First-principles data

low-density amorphous InGaZnO4 (5.53 g/cm³), In atom (neighbours O at 2.03, 2.05, 2.07 and 2.13 Å; nearest metal Zn at 3.11 Å; 2.36 Å from the defect) at an O vacancy (charge +2; the missing O was bonded to 2 In and 1 Ga; nearest metals In at 2.4 Å, In at 2.5 Å, Ga at 2.9 Å, Ga at 3.0 Å and Zn at 3.1 Å) by HSE06 on r²SCAN geometries (remark: such values missed their lab check, which had only other elements; a learned potential made the glass) -> C_Q(¹¹⁵In) -340 MHz, quadrupolar asymmetry parameter ηQ 0.55